{"formula": "monoclinic Ga2O3", "case": "P atom occupying a Ga lattice site, tetrahedral Ga site, charge +2, no free-carrier scattering, 1e20 defects/cm³", "xc": "PBEsol (partly with r²SCAN force constants) + T-matrix and Boltzmann transport", "remark": "the same calculation in r2SCAN missed its lab check on dopants that give free carriers; the defect's scattering is probably a little low", "average rate of phonon scattering by defects at 1.5 THz from bond-stiffness changes alone [ns⁻¹]": 3.4, "average rate of phonon scattering by defects at 2 THz from bond-stiffness changes alone [ns⁻¹]": 18, "average rate of phonon scattering by defects at 3 THz from bond-stiffness changes alone [ns⁻¹]": 77, "average rate of phonon scattering by defects at 4 THz from bond-stiffness changes alone [ns⁻¹]": 84, "average rate of phonon scattering by defects at 6 THz from bond-stiffness changes alone [ns⁻¹]": 110}
{"formula": "reaction 8/3 RhAl(s) + Rh(acac)(CO)2(g) → 4/3 Al2O3(s) + 11/3 Rh(s) + 21/4 C(s) + 7/4 CH4(g)", "case": "acac: acetylacetonate", "xc": "rev-vdW-DF2", "remark": "this method missed its lab check, putting depositions too far uphill", "reaction energy from total electronic energies [eV]": -10.55, "reaction free energy at 200 °C with each gas at 1 bar [eV]": -10.14, "reaction free energy at 300 °C with each gas at 1 bar [eV]": -10.03, "reaction free energy at 400 °C with each gas at 1 bar [eV]": -9.92}
{"formula": "amorphous InGaZnO_x (In/Ga/Zn molar ratio 3/1/2)", "case": "O atom (bonded to 1 In, 1 Ga and 2 Zn at 1.89 to 2.14 Å), defect-free, quenched sample 5", "xc": "r²SCAN with semicore states", "remark": "such values missed their lab check; a learned potential made the glass", "C_Q(¹⁷O) [MHz]": 2.72}
{"formula": "gas-phase electron-impact dissociative ionization RhO + e⁻ → O⁺ + Rh + 2e⁻", "xc": "B2GP-PLYP-D3(BJ)//ωB97X-D3(BJ)", "remark": "not checked against measurements; a ground state's spin is unsure; an atom's spin-orbit lowering may be too small", "minimum energy thermochemically required for the reaction at 0 K [eV]": 17.91}
{"formula": "the aqueous equilibrium [Fe(NH3)3(H2O)3]³⁺ + NH3 ⇌ [Fe(NH3)4(H2O)2]³⁺ + H2O", "xc": "r²SCAN-D4/SMD//B3LYP-D4 with no outer waters", "remark": "the same calculation in ωB97M-V/SMD missed its lab check; the method's mean absolute error on like measurements is 8.8 log units", "log10 of the complex formation constant at 25 °C": 4.5}
{"formula": "single Sb atom on freestanding 1T-HfS2 monolayer with one S vacancy in the top S layer", "case": "where it lands from above, in a periodic sheet of 47 atoms", "xc": "HSE06+rVV10 on r²SCAN+rVV10 geometries", "highest occupied eigenvalue aligned to the electrostatic vacuum potential on the atom's side [eV]": -6.03, "E_LUMO vs. vacuum level on the side with the atom [eV]": -5.23}
{"formula": "hydroxylated monoclinic HfO2 (001) facet with 7.6 μ-OH groups per nm²", "case": "Hf atom (in C6H16HfN2; bonded to 2 N, and to 3 O of the surface) of the adsorbed product of the step O-H* + O-Hf(NEtMe)3* → (O)2Hf(NEtMe)2* + HNEtMe (earlier: Hf(NEtMe)4 binds at O-H and loses NEtMe as HNEtMe), coverage 0.95 per nm²", "xc": "HSE06 ΔSCF on r²SCAN+rVV10 geometries", "remark": "its lab check passed, but had no case like this; its calibration, in a metal, may not carry over; the product may have lower forms; less sure for a transition metal in a compound", "Hf 4f7/2 core ionization energy (relative to the vacuum level of the surface with no adsorbate, calibrated using one experimental peak) [eV]": 20.85}
{"formula": "W (110), bare", "case": "reaction Hf(NEtMe)4 → C12H31HfN4* + H* (by C-H scission; Hf(NEtMe)4 = tetrakis(ethylmethylamido)hafnium) at a full inhibitor layer of trimethoxy(propyl)silane (bound by Si(nPr)(OMe)3 → SiC5H13O2* + CH2O* + ½ H2; 2.0 per nm²), less one molecule per cell,, 1.48 nm² cell", "xc": "r²SCAN+rVV10", "remark": "an unconfirmed saddle; the reference layer relaxed to a lower form", "reacting C-H distance at the transition state [Å]": 1.64, "reacting H-W distance at the transition state [Å]": 1.89, "reacting C-W distance at the transition state [Å]": 2.54}
{"formula": "cubic Ir", "sg": "Fm-3m", "case": "O atoms randomly occupying interstitial sites, 5.8 per 100 lattice sites", "xc": "GGA-PBEsol", "typical nearest-neighbour O–O separation [Å]": 4.00, "typical separation of O from its nearest Ir neighbour [Å]": 1.96, "typical nearest-neighbour Ir–Ir separation [Å]": 2.59}
{"formula": "Al2Ti", "sg": "Cmmm", "case": "0.2 at.% excess Al, with the a axis shorter than b", "xc": "RPBE + dilute-defect thermodynamics", "remark": "the same calculation in r2SCAN missed its lab check on diffusion in compounds; a lower path may exist", "effective E_a of diffusion by the divacancy mechanism at 300 °C, a direction, sum of formation and migration energies [eV]": 3.73, "effective diffusion activation energy E_a at 300 °C, Ti self-interstitial mechanism, a direction, sum of formation and migration energies [eV]": 5.73}
{"formula": "HfSiO4 in the amorphous state", "case": "one H2 molecule, at one cell's bottleneck, in a ring of 3 Hf, 4 Si and 7 O atoms, centred 1.95 Å from the nearest atom of the undisturbed glass, closest contact H to O 2.09 Å", "xc": "r²SCAN on r²SCAN+rVV10 geometries", "remark": "not checked against measurements; a learned potential made the glass", "permeation energy barrier ΔE_perm (top of the easiest pathway through the glass, with the free gas as zero) [eV]": 0.84, "diffusion barrier (highest point on the lowest-barrier path through the glass, relative to the lowest-energy site) [eV]": 1.01}
{"formula": "RhCl(PF3)2* → RhCl(PF3)* + PF3* on C2H5-precovered Rh(111) (5.1 C2H5/nm²)", "case": "1.57 nm² cell", "xc": "harmonic transition-state theory on r²SCAN+rVV10//rev-vdW-DF2", "remark": "the same calculation in rev-vdW-DF2 missed its lab check on clean surfaces' barriers; the slab's lower magnetic state isn't used; may be too fast, as any rise to the separated fragments isn't counted", "log10 of the forward rate constant in s⁻¹ at 200 °C": 11.1, "log10 of the forward rate constant in s⁻¹ at 300 °C": 11.4, "log10 of the forward rate constant in s⁻¹ at 400 °C": 11.6, "log10(reaction probability per collision from the gas) at 300 °C, site blocking by the layer ignored": 0.0}
{"formula": "amorphous HfO2 between TiN(001) electrodes with 5.2 more O per nm²", "case": "O atom (bonded to 3 Hf at 2.04 to 2.18 Å; 2.5 Å from the defect's centre; 4.4 Å into the amorphous HfO2 from the electrode's outer plane) at interstitial O (4.3 Å into the amorphous HfO2 from the electrode's outer plane) in a stack", "xc": "r²SCAN", "remark": "one small model of the interface; the stack has a lower, rebuilt form; includes a wider rearrangement of the stack; atoms move off their sites", "Bader charge on O in the ground state [e]": -1.33, "on-site electron population difference, core-hole state minus ground state, in bands within ~1 eV of E_F": 0.00}
{"formula": "CH3O adsorbed on Mo(110) precovered with 7.1 F per nm²", "case": "1.12 nm² cell", "xc": "rev-vdW-DF2", "q_ads (Bader) [e]": -0.51, "work-function difference between the surface with and without the adsorbate [eV]": -0.60, "largest harmonic frequency of the adsorbed species [cm^-1]": 3054}
{"formula": "the third intermediate in the aqueous cleavage of the Si-N bond of Si(NH2)2F-NHSiH3 (a cluster model of silicon nitride) by HCl", "case": "3 further explicit waters, etchant at 1 mol/L, its parts already together, associative path; at this point: adduct", "xc": "B3LYP-D4/C-PCM", "Si(central)–N(leaving) bond length [Å]": 1.942, "new Si–O bond length [Å]": 1.649, "entering group–reaction centre–leaving group bond angle [deg]": 95}
{"formula": "gas-phase electron-impact dissociative ionization e + InF2I → InFI⁺ + F + 2e", "xc": "B2GP-PLYP-D3(BJ)//ωB97X-D3(BJ)", "remark": "not checked against measurements", "minimum energy thermochemically required for the reaction at 0 K [eV]": 12.37}
{"formula": "aqueous equilibrium [GeCl4] + Cl⁻ + H2O ⇌ [GeCl5(H2O)]⁻", "xc": "PBE0-D3(BJ)/SMD//B3LYP-D4 with no outer waters", "remark": "the same calculation in ωB97M-V/SMD missed its lab check; the method's mean absolute error on like measurements is 8.8 log units", "log10 of the complex formation constant at 25 °C": 0.4}
{"formula": "H3O⁺-promoted acid hydrolysis of the Si–N bond at the Si(NH2)2-NH unit of the silicon nitride model ring Si(NH2)2NH(SiH2NH) in water", "case": "3 further explicit waters, etchant at 1 mol/L, an alternative to the lowest path found, associative path", "xc": "ωB97M-V/SMD//B3LYP-D4", "remark": "this method missed its lab check; ωB97M-V's Si-N barriers are far below those from measured etch rates", "largest free energy barrier at 25 °C measured from the reactants or any preceding minimum [kJ mol⁻¹]": 24.4}
{"formula": "Ta(N(CH3)2)5 adsorbed on N-terminated ε-TaN(10-11)", "xc": "rev-vdW-DF2", "remark": "this method missed its lab check; some starts fell apart, so it may be short-lived", "adsorption energy, with more negative values meaning stronger binding [eV]": -2.66, "reaction energy to form it from solid tantalum and gaseous CH4, NH3 and H2 [eV]": 5.86}
{"formula": "gaseous IrCl3(NH2)", "case": "name: amidotrichloroiridium", "xc": "r²SCAN-D4//ωB97X-D3(BJ)", "remark": "not checked against measurements", "vertical ionisation energy (VIE) [eV]": 9.20, "IE_ad [eV]": 8.84, "VEA [eV]": 3.00}
{"formula": "zinc-blende SiGe", "sg": "F-43m", "case": "Ga on Si's site next to interstitial H, an ordered alloy, charge 0, atom: Ge with 3 Si at 2.38 to 2.39 Å and 1 Ga at 2.39 Å, 2.4 Å from the defect", "xc": "r²SCAN ΔSCF", "remark": "such values missed their lab check; one k-point can split like atoms by about 0.3 eV", "ΔE_B(Ge 2p) relative to the perfect crystal [eV]": -0.26, "initial-state component of the germanium 2p XPS chemical shift, referenced to the defect-free host [eV]": -0.23, "final-state relaxation contribution to the Ge 2p BE shift from the perfect-lattice value [eV]": -0.03}
{"formula": "dissociation of adsorbed CH3CH(CH3)CH3 into adsorbed CH3CH(CH2)CH3 and H on the Al/Sc-terminated Al3Sc(111) surface", "xc": "rev-vdW-DF2", "breaking C-H bond distance at the TS [Å]": 1.66, "magnitude of the imaginary frequency at the transition state in the rigid-slab approximation [cm^-1]": 1005, "net QTAIM charge on the adsorbate in the transition state [e]": -0.84, "change in forward activation energy on including zero-point energy [eV]": -0.19}
{"formula": "rutile TiO2", "case": "(101) film strained 50% of the way to the lattice of WO2, space group P1, the ideal rutile cell's axes", "xc": "DFT-LDA", "remark": "not checked against measurements; undoped rutile TiO2 comes out much too soft", "avg. Ti polar shift ∥ a [Å]": 0.000, "mean Ti polar displacement ⟨u_b⟩ [Å]": 0.000, "mean polar displacement Δ_Ti along c [Å]": 0.001, "ionic dipole moment per unit volume from formal charges [μC/cm²]": 0.2}
{"formula": "thermal ALD of TiAl on Al-terminated γ-TiAl(110) from Ti(N(CH3)2)2Cl2, then AlCl3, then H2", "case": "doses: 10 Pa for 2 s then 100 Pa for 10 s then 100 Pa for 10 s, with 5 s purges", "xc": "a mean-field microkinetic model on optB88-vdW//rev-vdW-DF2 (worse than guessing on published processes)", "remark": "this model missed its lab check; growth from the precursor alone may be false; the model has no sink for the precursor's carbon, so any that stays limits growth; saturation is unsure, as dense layers rebuild the surface; no growth of TiAl, with solid Ti7Cl16 favoured; that may be false, as this functional puts deposition too far uphill", "net Al GPC at 100 °C [atoms/nm²]": 0.00, "net Ti GPC at 100 °C [atoms/nm²]": 0.00}
{"formula": "bare Si(001)-(2×1) surface with rebonded SB steps", "case": "reaction GeH4(g) → GeH3* + H* (dissociative adsorption) at two neighbouring rebonded atoms at a step's foot (bare Si and bare Si), 4.73 nm² cell", "xc": "rev-vdW-DF2//r²SCAN+rVV10", "remark": "r2SCAN+rVV10 missed its lab check on barriers; a structure isn't fully relaxed; its electronic state is in doubt; the steps were kept buckled, though a level form with spins is lower in some methods", "energy barrier of the reverse step [eV]": 2.00}
{"formula": "porous OSG (SiCOH) with CH3/Si = 2/3 (Si27C18O45H54 cell)", "case": "reaction Si-O + HBr → Si-Br + H-O of one molecule with one Si-O bond, at one 1.64 Å bond picked for a low transition state, with the attacked Si bonded to 3 O and 1 C, and the leaving O to 2 Si at an angle of 128° to the bond", "xc": "transition-state theory on r²SCAN+rVV10", "remark": "not checked against measurements; the glass is a bond-switching model; rough, as the saddle's unstable mode wasn't resolved; no tunnelling or back reaction", "log10 of the attempt frequency in s⁻¹ at 25 °C, including the zero-point energy factor": 10.7, "log₁₀ of the elementary-step rate constant in s⁻¹ once the molecule has reached the bond, at 400 °C": 3.1, "log₁₀ k_eff (effective rate per bond in s⁻¹, equilibrium with 1 bar gas, 400 °C)": -1.5, "log10 of the attempt frequency in s⁻¹ at 400 °C, including the zero-point energy factor": 11.2, "log₁₀ of the elementary-step rate constant in s⁻¹ once the molecule has reached the bond, at 900 °C": 6.6, "log₁₀ k_eff (effective rate per bond in s⁻¹, equilibrium with 1 bar gas, 900 °C)": 1.3}
{"formula": "the transition state of the gas-phase oxygen transfer MoOCl3 + CO → MoCl3 + CO2", "case": "quartet path", "xc": "ωB97X-D3(BJ)", "absolute frequency of the imaginary mode [cm^-1]": 362, "Mo–C distance for the extra bond between the two reactants [Å]": 2.28, "MBO(Mo–C) for the additional bond between reactants 1 and 2": 0.31, "Hirshfeld partial charge summed over the first reactant's atoms [e]": -0.19, "net spin population on the first reactant fragment": 2.73}
{"formula": "gaseous ZnEt(NH2)", "case": "name: amido(ethyl)zinc", "xc": "binary-encounter-Bethe (BEB) theory on Hartree-Fock orbitals with an ωB97M-V threshold", "remark": "not checked against measurements", "electron-impact ionisation rate coefficient for Maxwellian electrons at kT = 2 eV [m³/s]": 3.5e-16, "electron-impact ionisation rate coefficient for Maxwellian electrons at kT = 3 eV [m³/s]": 2.5e-15, "electron-impact ionisation rate coefficient for Maxwellian electrons at kT = 5 eV [m³/s]": 1.5e-14, "electron-impact ionisation rate coefficient for Maxwellian electrons at kT = 10 eV [m³/s]": 7.7e-14}
{"formula": "pristine am-InGaZnO4 surface", "case": "surface Zn atom (bonded to 3 O, and to Cl of the adsorbate; 1.7 Å below the adsorbate-free surface's top heavy atom) beside reacted SiCl4 (split into Cl3Si (on O and Zn) and Cl (on Ga)), coverage 0.86 per nm²", "xc": "r²SCAN on r²SCAN+rVV10 geometries", "remark": "one small patch, and a learned potential made the glass; other products may be lower", "Bader charge on Zn in the ground state [e]": 1.28, "QTAIM charge of Zn in the presence of the core hole, including the hole's charge [e]": 1.86}
{"formula": "hydrogenated amorphous silicon carbonitride (SiCN:H) with 39% H (modelled as Si36N22C28H54)", "case": "one CO2 molecule, at one cell's lowest site, centred 1.87 Å from the nearest atom of the undisturbed glass, closest contact O to H 2.57 Å", "xc": "r²SCAN+rVV10", "remark": "not checked against measurements; the glass is a bond-switching model; for the intact gas, which may also react with the glass", "gas insertion energy E_ins (w.r.t. the free gas, negative for binding) [eV]": -0.37, "ZPE correction to E_sol [eV]": 0.02}
{"formula": "Si2N2O", "sg": "Cmc21", "case": "vacancy of Si, net spin 1 μB at charge -1 and 0 μB at charge -2, in a metastable form at charge -2", "xc": "HISS", "remark": "one charge is never the lowest (negative U); such values missed their lab check", "vertical emission energy for radiative capture of an electron by the defect in charge state -1 [eV]": 3.09, "vertical photoionisation energy for electron release from charge state -2 [eV]": 5.52, "classical (Franck-Condon) emission energy for radiative hole capture at charge -2 [eV]": 1.91, "E_opt (vertical), hole photoionization to the valence band from charge -1 [eV]": 4.34}
{"formula": "Ru (0001), bare", "case": "reaction Ru(EtCp)2 → C14H17Ru* + H* (by C-H scission; Ru(EtCp)2 = bis(ethylcyclopentadienyl)ruthenium) at a full inhibitor layer of C6H6 (bound by C6H6 → C6H6*; 2.5 per nm²), less one molecule per cell,, 1.57 nm² cell, gas at 10 Pa", "xc": "transition-state theory on r²SCAN+rVV10", "remark": "not checked against measurements; assumes that the H is carried off; the inhibitors move aside, over an unknown barrier; with estimated vibrations", "log10 of the site-normalized net reaction rate in s⁻¹ at 150 °C, with competing channels neglected": 0.3, "log10 of the site-normalized net reaction rate in s⁻¹ at 250 °C, with competing channels neglected": 0.0, "log10 of the site-normalized net reaction rate in s⁻¹ at 350 °C, with competing channels neglected": -0.2}